DFT results

## an O vacancy holding one H in amorphous In-Al oxide (In:Al = 2:1)
HISS results
remark: a learned potential made the glass; not checked against measurements
spread (1σ) over sites in the reaction energy per H of H2 gas filling the vacancy, with charge 0 empty and +1 filled and the Fermi energy at the CBM: 0.34 eV
spread (1σ) over sites in the reaction energy per H of H2 gas filling the vacancy, with charge +2 empty and +1 filled and the Fermi energy at the CBM: 0.50 eV